Computed values

Formula & Space group & Method & Calculated band gap [eV] \\
\hline
BeP$_{2}$O$_{6}$ & C2 & DD-r2SCANH & 11.4 \\
GaSr$_{2}$GeN & P2$_{1}$/m & r2SCAN meta-GGA & 0.2 \\